Calculated properties

one Ne atom on free-standing monolayer 1H-MoS2 with two neighbouring S vacancies in the upper face by transition-state theory on RPBE-D3(0) on r2SCAN+rVV10 geometries (remark: not checked against measurements; bonds of the sheet break open; new bonds form within the sheet; rough, by a factor of ten or more; no tunnelling) -> log10(k/s⁻¹) for crossing the permeation barrier, per pore, from the gas at 1 bar and 25 °C -121.0, log10(k/s⁻¹) for crossing the permeation barrier, per pore, from the gas at 1 bar and 400 °C -50.1
H-terminated diamond(100)-(2×1), one H per dimer atom, etch step (*C)2(*CH)CH + HF(g) → (*C)2(*CH)CF + H2(g) (HF replacing H), 1.01 nm² cell by HSE06-D3(BJ)//r2SCAN+rVV10 (remark: its k-points omit Γ, so the gap may be too wide) -> E_LUMO of the reacted slab (E_vac = 0, any gas product removed) -0.82 eV
HCl-induced splitting of Ga(OH)2(H2O)-AsH2 (GaAs model cluster) at its Ga–As bond under aqueous conditions, 3 further explicit waters, etchant at 1 mol/L, its parts already together, an alternative to the lowest path found, direct path with no adduct by LC-ωPBE-D3(BJ)/SMD//B3LYP-D4 (remark: this method missed its lab check; the metal has fewer neighbors than in many solids, so may react far more easily than its film; the metal may hold too few waters; ωB97M-V's barriers on metals are below measured ones) -> Gibbs energy of activation at 25 °C taken as the largest increase from the reactants or any preceding minimum 80.3 kJ mol⁻¹
GaAlAs2 (P-4m2) at a substitutional C doping level of 1.4×10²¹/cm³ (6.25% of As positions), ordered alloy, periodic array of neutral dopants, at the undoped r2SCAN lattice, no spin-orbit coupling by r2SCAN meta-GGA (remark: not checked against measurements) -> rms hole–impurity matrix element times supercell volume at momentum transfer 0.78 Å⁻¹, 0.23 eV from the band edge 55 eV Å³
gaseous TeS, name: tellurium monosulfide by binary-encounter-Bethe (BEB) theory on G0W0 levels//ωB97X-D3(BJ) (remark: not checked against measurements) -> electron energy at the peak of the ionisation cross section 53 eV
am-InGaZnO4 with a surface OH concentration of 6.9 per nm², Hf atom (in C4H13HfN2O; bonded to O and 2 N, and to 2 O of the surface) of the adsorbed product of the step O-Hf(NMe2)3* + H2O → O-Hf(NMe2)2(OH)* + HNMe2 (earlier: Hf(NMe2)4 binds at O-H and loses NMe2 as HNMe2), coverage 0.86 per nm² by r2SCAN ΔSCF on r2SCAN+rVV10 geometries (remark: its lab check passed, but had no case like this; one small patch, and a learned potential made the glass; the surface is metastable, as it has a lower form; its calibration, in a metal, may not carry over; the product may have lower forms; less sure for a transition metal in a compound) -> Hf 4f7/2 BE (vs. E_vac of the adsorbate-free surface, one-point calibration to experiment) 20.69 eV
substitutional Ga on the As site near the interface of Al2O3 on cation-terminated In0.5Ga0.5As(001), 7.9 Å into the In0.5Ga0.5As from interface 2, the lower cation-terminated (001) face of In0.5Ga0.5As against Al2O3, at a site bonded to 2 Ga + 2 In, Fermi level at the VBM of In0.5Ga0.5As, against α-Ga and grey As by r2SCAN meta-GGA (remark: one site in one model; not converged with the cell's size; not checked against measurements) -> formation energy (q = +2) 2.78 eV
amorphous indium gallium zinc oxide with an atomic ratio of In:Ga:Zn = 2:3:1, 14 O atoms (those within 4 Å of the defect) at an O vacancy (charge 0; the missing O was bonded to 2 In and 2 Ga; nearest metals In at 1.9 Å, Ga at 1.9 Å, Ga at 2.4 Å, In at 2.4 Å and In at 3.6 Å) by r2SCAN meta-GGA (remark: not checked against measurements; a learned potential made the glass) -> average initial-state O 1s core-level binding energy shift relative to the same atoms in the defect-free structure -0.03 eV
4H-SiC (No. 186), defect pair of a vanadium substitutional on silicon and a sulfur substitutional on carbon, 4H polytype, charge +3, on the C site with 4 Si at 1.89 Å and the Si site with 4 C at 1.88 to 1.89 Å, atom: C with 3 Si at 1.89 to 1.92 Å and 1 V at 1.90 Å, 1.9 Å from the defect by PBEsol ΔSCF on r2SCAN geometries (remark: such values missed their lab check) -> ΔEB(C 1s) relative to the same site in the perfect lattice 1.14 eV, C 1s binding energy minus its site-averaged value in the defect-free lattice 1.12 eV
the gas-phase dissociative ionization e⁻ + LaPhCl2 → LaCl2 + Ph⁺ + 2 e⁻ by PBE0-D3(BJ)//ωB97X-D3(BJ) (remark: not checked against measurements) -> minimum energy thermochemically required for the reaction at 0 K 11.51 eV
zircon-type ZrSiO4, tantalum substitutional on zirconium by r2SCAN meta-GGA -> minimum Ta–O interatomic distance in charge state 0 2.13 Å, Ta displacement from the ideal lattice site, charge state 0 0.00 Å
α-cristobalite SiO2(101) with 4.9 single silanols per nm², band of the bend of OH bonded to Si (mixed with the Si-O stretch of OH bonded to Si; motion of the slab's own bonds; the lower in wavenumber of 2 such; one mode per cell) at the reacting site after the step O-SiMe3* + Sn(NMe2)4 → O-Sn(NMe2)3* + SiMe3(NMe2) (earlier: SiMe3(NMe2) binds at O-H and loses NMe2 as HNMe2), 1.6 nm² cell by GGA-PBEsol (remark: such values missed their lab check in r2SCAN+rVV10; the product may have lower forms) -> wave number (harmonic) 984 cm⁻¹
Zn2/Rh(111), lowest form found, unreacted with the surface by RPBE (remark: the same calculation in r2SCAN+rVV10 missed its lab check) -> energy released per atom when isolated adatoms aggregate into the cluster (positive if exothermic) 0.01 eV, E_detach (one atom to an isolated adatom) 0.03 eV, energy per atom relative to the bulk metal -0.51 eV, cluster binding energy per atom with respect to atoms in vacuum (> 0 if bound) 1.25 eV
InP (F-43m), As on In's site at the P core of the 30° Shockley partial, Burgers vector 1/6⟨112⟩, line along ⟨110⟩, glide plane (111), core structure: glide set, with its core atoms paired along the line, one defect per 16.7 Å of line by HSE06 on r2SCAN geometries (remark: not checked against measurements) -> stable q (core site, EF − EV = Eg/2) 0.00 e, thermodynamically stable defect charge state in bulk, midgap Fermi level 1 e, ε(+2/+1) − E_VBM in the bulk 0.63 eV, ε(+1/0) − E_VBM in the bulk 0.91 eV
H interstitial near the interfaces of a ZrO2/SiO2/Si(001) gate stack, 2.1 Å into the amorphous SiO2 from interface 2, the first interface of SiO2 with ZrO2, bonded to 1 O at charge +1, bonded to 1 Zr at charge -1, Fermi level at the VBM of Si, against H2 molecules by HSE06 hybrid DFT (remark: one site in one model; not checked against measurements) -> formation energy (q = +1) -0.28 eV, formation energy (q = 0) 2.37 eV, formation energy (q = -1) 0.77 eV
gas-phase reaction between WO2Cl2 and HCOOH yielding the addition product WO(HCOO)(OH)Cl2 by transition-state theory with Eckart tunneling on ωB97M-V//ωB97X-D3(BJ) (remark: not checked against measurements; part of the path wasn't followed, so the barrier may be higher; overstated, as the saddle lies below the reactants; may be far slower at low pressure) -> high-pressure-limit log₁₀(reaction efficiency per collision) at 100 °C -1.9, high-pressure-limit log₁₀(reaction efficiency per collision) at 200 °C -2.8, high-pressure-limit log₁₀(reaction efficiency per collision) at 300 °C -3.4, high-pressure-limit log₁₀(reaction efficiency per collision) at 400 °C -3.7